Calculated properties

gas-phase reaction WCl5(NMe2) → WCl4(NMe2) + Cl by a collision-limit estimate on r2SCAN-D4//PBE0-D3(BJ) (remark: not checked against measurements) → upper limit of log10 k∞ (k∞ in s⁻¹) at 200 °C -9.9, upper limit of log10 k∞ (k∞ in s⁻¹) at 300 °C -5.2, upper limit of log10 k∞ (k∞ in s⁻¹) at 400 °C -1.9
the gas-phase reaction InH2(SiH3) → InH(SiH3) + H by a collision-limit estimate on ωB97M-V//PBE0-D3(BJ) (remark: not checked against measurements) → upper limit of log10 k∞ (k∞ in s⁻¹) at 200 °C -16.9, upper limit of log10 k∞ (k∞ in s⁻¹) at 300 °C -11.2, upper limit of log10 k∞ (k∞ in s⁻¹) at 400 °C -7.2
the gas-phase reaction HfCl3(SH) → HfCl3 + SH by a collision-limit estimate on r2SCAN-D4//PBE0-D3(BJ) (remark: not checked against measurements) → upper limit of log10 k∞ (k∞ in s⁻¹) at 200 °C -25.4, upper limit of log10 k∞ (k∞ in s⁻¹) at 300 °C -18.1, upper limit of log10 k∞ (k∞ in s⁻¹) at 400 °C -12.9
gas-phase reaction MoH6 → MoH5 + H by a collision-limit estimate on PBE0-D3(BJ) (remark: not checked against measurements) → upper limit of log10 k∞ (k∞ in s⁻¹) at 200 °C -10.0, upper limit of log10 k∞ (k∞ in s⁻¹) at 300 °C -5.2, upper limit of log10 k∞ (k∞ in s⁻¹) at 400 °C -1.8
gas-phase reaction Hf(NMe2)3(NEt2) → Hf(NMe2)2(NEt2) + NMe2 by a collision-limit estimate on r2SCAN-D4//PBE0-D3(BJ) (remark: not checked against measurements) → upper limit of log10 k∞ (k∞ in s⁻¹) at 200 °C -20.3, upper limit of log10 k∞ (k∞ in s⁻¹) at 300 °C -13.2, upper limit of log10 k∞ (k∞ in s⁻¹) at 400 °C -8.3
gas-phase reaction In(tfac)3 → In(tfac)2 + tfac, tfac: trifluoroacetylacetonato by a collision-limit estimate on r2SCAN-D4//PBE0-D3(BJ) (remark: not checked against measurements) → upper limit of log10 k∞ (k∞ in s⁻¹) at 200 °C -19.5, upper limit of log10 k∞ (k∞ in s⁻¹) at 300 °C -12.4, upper limit of log10 k∞ (k∞ in s⁻¹) at 400 °C -7.4
gas-phase reaction SiH3(OPh) → SiH3 + OPh by a collision-limit estimate on ωB97M-V//PBE0-D3(BJ) (remark: not checked against measurements) → upper limit of log10 k∞ (k∞ in s⁻¹) at 200 °C -24.4, upper limit of log10 k∞ (k∞ in s⁻¹) at 300 °C -16.9, upper limit of log10 k∞ (k∞ in s⁻¹) at 400 °C -11.6
gas-phase reaction Si(OMe)3(OEt) → Si(OMe)2(OEt) + OMe by a collision-limit estimate on ωB97M-V//PBE0-D3(BJ) (remark: not checked against measurements) → upper limit of log10 k∞ (k∞ in s⁻¹) at 200 °C -37.9, upper limit of log10 k∞ (k∞ in s⁻¹) at 300 °C -27.8, upper limit of log10 k∞ (k∞ in s⁻¹) at 400 °C -20.8
gas-phase reaction [AlCl2(NEtMe)]2 → 2 AlCl2(NEtMe) by a collision-limit estimate on CCSD(T)//PBE0-D3(BJ) (remark: not checked against measurements) → upper limit of log10 k∞ (k∞ in s⁻¹) at 200 °C -8.9, upper limit of log10 k∞ (k∞ in s⁻¹) at 300 °C -3.6, upper limit of log10 k∞ (k∞ in s⁻¹) at 400 °C 0.1
gas-phase reaction AsCl2(NHtBu) → AsCl2 + NHtBu by a collision-limit estimate on ωB97M-V//PBE0-D3(BJ) (remark: not checked against measurements) → upper limit of log10 k∞ (k∞ in s⁻¹) at 200 °C -10.2, upper limit of log10 k∞ (k∞ in s⁻¹) at 300 °C -5.0, upper limit of log10 k∞ (k∞ in s⁻¹) at 400 °C -1.3
gas-phase reaction GaMe2Cl → GaMe2 + Cl by a collision-limit estimate on CCSD(T)//PBE0-D3(BJ) (remark: not checked against measurements) → upper limit of log10 k∞ (k∞ in s⁻¹) at 200 °C -33.6, upper limit of log10 k∞ (k∞ in s⁻¹) at 300 °C -24.8, upper limit of log10 k∞ (k∞ in s⁻¹) at 400 °C -18.7
the gas-phase reaction AlMe2(hfac) → AlMe2 + hfac, hfac: hexafluoroacetylacetonato by a collision-limit estimate on CCSD(T)//PBE0-D3(BJ) (remark: not checked against measurements) → upper limit of log10 k∞ (k∞ in s⁻¹) at 200 °C -43.1, upper limit of log10 k∞ (k∞ in s⁻¹) at 300 °C -31.9, upper limit of log10 k∞ (k∞ in s⁻¹) at 400 °C -24.1
the gas-phase reaction Si(NMe2)3(NEt2) → Si(NMe2)2(NEt2) + NMe2 by a collision-limit estimate on ωB97M(2)//PBE0-D3(BJ) (remark: not checked against measurements) → upper limit of log10 k∞ (k∞ in s⁻¹) at 200 °C -25.1, upper limit of log10 k∞ (k∞ in s⁻¹) at 300 °C -17.1, upper limit of log10 k∞ (k∞ in s⁻¹) at 400 °C -11.5
gas-phase reaction Te(tBu)2 → Te(tBu) + tBu by a collision-limit estimate on PBE0-D3(BJ) (remark: not checked against measurements; spin-orbit coupling is treated only roughly) → upper limit of log10 k∞ (k∞ in s⁻¹) at 200 °C 0.5, upper limit of log10 k∞ (k∞ in s⁻¹) at 300 °C 4.0, upper limit of log10 k∞ (k∞ in s⁻¹) at 400 °C 6.4
gas-phase reaction PbH → Pb + H by a collision-limit estimate on PBE0-D3(BJ) (remark: not checked against measurements; spin-orbit coupling is treated only roughly) → upper limit of log10 k∞ (k∞ in s⁻¹) at 200 °C -4.9, upper limit of log10 k∞ (k∞ in s⁻¹) at 300 °C -1.6, upper limit of log10 k∞ (k∞ in s⁻¹) at 400 °C 0.8
gas-phase reaction HfCp2F2 → HfCp2F + F by a collision-limit estimate on PBE0-D3(BJ) (remark: not checked against measurements) → upper limit of log10 k∞ (k∞ in s⁻¹) at 200 °C -47.3, upper limit of log10 k∞ (k∞ in s⁻¹) at 300 °C -36.1, upper limit of log10 k∞ (k∞ in s⁻¹) at 400 °C -28.2
gas-phase reaction Hf(NMe2)3(OPh) → Hf(NMe2)3 + OPh by a collision-limit estimate on CCSD(T)//PBE0-D3(BJ) (remark: not checked against measurements) → upper limit of log10 k∞ (k∞ in s⁻¹) at 200 °C -31.2, upper limit of log10 k∞ (k∞ in s⁻¹) at 300 °C -22.4, upper limit of log10 k∞ (k∞ in s⁻¹) at 400 °C -16.2
gas-phase reaction BH2(OtBu) → BH(OtBu) + H by a collision-limit estimate on ωB97M(2)//PBE0-D3(BJ) (remark: not checked against measurements) → upper limit of log10 k∞ (k∞ in s⁻¹) at 200 °C -30.8, upper limit of log10 k∞ (k∞ in s⁻¹) at 300 °C -22.5, upper limit of log10 k∞ (k∞ in s⁻¹) at 400 °C -16.6
gas-phase reaction AlMe2(iPr-amd) → AlMe2 + iPr-amd, iPr-amd: N,N'-diisopropylacetamidinato by a collision-limit estimate on r2SCAN-D4//PBE0-D3(BJ) (remark: not checked against measurements) → upper limit of log10 k∞ (k∞ in s⁻¹) at 200 °C -33.1, upper limit of log10 k∞ (k∞ in s⁻¹) at 300 °C -23.7, upper limit of log10 k∞ (k∞ in s⁻¹) at 400 °C -17.2
gas-phase reaction ZrHCl3 → ZrCl3 + H by a collision-limit estimate on CCSD(T)//PBE0-D3(BJ) (remark: not checked against measurements) → upper limit of log10 k∞ (k∞ in s⁻¹) at 200 °C -15.6, upper limit of log10 k∞ (k∞ in s⁻¹) at 300 °C -10.1, upper limit of log10 k∞ (k∞ in s⁻¹) at 400 °C -6.2
the gas-phase reaction V(NHtBu)4 → V(NHtBu)3 + NHtBu by a collision-limit estimate on ωB97M-V//PBE0-D3(BJ) (remark: not checked against measurements) → upper limit of log10 k∞ (k∞ in s⁻¹) at 200 °C -11.4, upper limit of log10 k∞ (k∞ in s⁻¹) at 300 °C -5.7, upper limit of log10 k∞ (k∞ in s⁻¹) at 400 °C -1.7
the gas-phase reaction SiMe3(NCO) → SiMe3 + NCO by a collision-limit estimate on ωB97M-V//PBE0-D3(BJ) (remark: not checked against measurements) → upper limit of log10 k∞ (k∞ in s⁻¹) at 200 °C -39.7, upper limit of log10 k∞ (k∞ in s⁻¹) at 300 °C -29.5, upper limit of log10 k∞ (k∞ in s⁻¹) at 400 °C -22.4
gas-phase reaction AlH2(OiPr) → AlH(OiPr) + H by a collision-limit estimate on r2SCAN-D4//PBE0-D3(BJ) (remark: not checked against measurements) → upper limit of log10 k∞ (k∞ in s⁻¹) at 200 °C -20.3, upper limit of log10 k∞ (k∞ in s⁻¹) at 300 °C -13.9, upper limit of log10 k∞ (k∞ in s⁻¹) at 400 °C -9.3
gas-phase reaction Sc(NHMe)3 → Sc(NHMe)2 + NHMe by a collision-limit estimate on PBE0-D3(BJ) (remark: not checked against measurements) → upper limit of log10 k∞ (k∞ in s⁻¹) at 200 °C -22.3, upper limit of log10 k∞ (k∞ in s⁻¹) at 300 °C -15.1, upper limit of log10 k∞ (k∞ in s⁻¹) at 400 °C -10.1
gas-phase reaction Sb(nPr)Cl2 → SbCl2 + nPr by a collision-limit estimate on CCSD(T)//PBE0-D3(BJ) (remark: not checked against measurements) → upper limit of log10 k∞ (k∞ in s⁻¹) at 200 °C -7.0, upper limit of log10 k∞ (k∞ in s⁻¹) at 300 °C -2.3, upper limit of log10 k∞ (k∞ in s⁻¹) at 400 °C 0.9
the gas-phase reaction IrCp(CO)(N2) → IrCp(CO) + N2 by a collision-limit estimate on PBE0-D3(BJ) (remark: not checked against measurements; a ground state's spin is unsure) → upper limit of log10 k∞ (k∞ in s⁻¹) at 200 °C 2.4, upper limit of log10 k∞ (k∞ in s⁻¹) at 300 °C 5.1, upper limit of log10 k∞ (k∞ in s⁻¹) at 400 °C 7.0
the gas-phase reaction [Cd(OEt)2]2 → 2 Cd(OEt)2 by a collision-limit estimate on CCSD(T)//PBE0-D3(BJ) (remark: not checked against measurements) → upper limit of log10 k∞ (k∞ in s⁻¹) at 200 °C 0.8, upper limit of log10 k∞ (k∞ in s⁻¹) at 300 °C 4.0, upper limit of log10 k∞ (k∞ in s⁻¹) at 400 °C 6.2
the gas-phase reaction AgCl(py) → AgCl + pyridine, py: pyridine by a collision-limit estimate on CCSD(T)//PBE0-D3(BJ) (remark: not checked against measurements) → upper limit of log10 k∞ (k∞ in s⁻¹) at 200 °C 2.1, upper limit of log10 k∞ (k∞ in s⁻¹) at 300 °C 4.9, upper limit of log10 k∞ (k∞ in s⁻¹) at 400 °C 6.8
gas-phase reaction MoCl5(OSiMe3) → MoCl5 + OSiMe3 by a collision-limit estimate on CCSD(T)//PBE0-D3(BJ) (remark: not checked against measurements) → upper limit of log10 k∞ (k∞ in s⁻¹) at 200 °C -8.7, upper limit of log10 k∞ (k∞ in s⁻¹) at 300 °C -3.7, upper limit of log10 k∞ (k∞ in s⁻¹) at 400 °C -0.2
gas-phase reaction WF → W + F by a collision-limit estimate on r2SCAN-D4//PBE0-D3(BJ) (remark: not checked against measurements; a ground state's spin is unsure) → upper limit of log10 k∞ (k∞ in s⁻¹) at 200 °C -42.6, upper limit of log10 k∞ (k∞ in s⁻¹) at 300 °C -32.6, upper limit of log10 k∞ (k∞ in s⁻¹) at 400 °C -25.5
gas-phase reaction GaH2Cl → GaHCl + H by a collision-limit estimate on r2SCAN-D4//PBE0-D3(BJ) (remark: not checked against measurements) → upper limit of log10 k∞ (k∞ in s⁻¹) at 200 °C -18.0, upper limit of log10 k∞ (k∞ in s⁻¹) at 300 °C -11.9, upper limit of log10 k∞ (k∞ in s⁻¹) at 400 °C -7.6
gas-phase reaction [PbMe2]2 → 2 PbMe2 by a collision-limit estimate on CCSD(T)//PBE0-D3(BJ) (remark: not checked against measurements; at the collision or kT/h limit) → upper limit of log10 k∞ (k∞ in s⁻¹) at 400 °C 13.1